{"compound": "Cu4 Ge6 Zr3", "space_group": "No. 139", "method": "r2SCAN", "plasma energy [eV]": 3.56, "root-mean-square Fermi velocity [×10⁵ m/s]": 5.90, "ρλ [×10⁻¹⁶ Ω m²]": 23.8, "lowest free-carrier plasma energy [eV]": 2.37, "Drude plasma energy (maximum over directions) [eV]": 4.03, "ρ_0λ along the best axis [×10⁻¹⁶ Ω m²]": 19.1}
{"compound": "Rb2Cu2ScS4", "space_group": "C2/m", "method": "r2SCAN", "ħω_p (intraband, unscreened) [eV]": 1.70, "smallest principal Drude plasma energy ħω_p [eV]": 0.19, "first (lowest) plasmon energy [eV]": 1.18, "transparency window width above the plasmon energy [eV]": 0.00, "α_s (opaque sample) [%]": 78, "T_vis of a 10 nm film [%]": 81}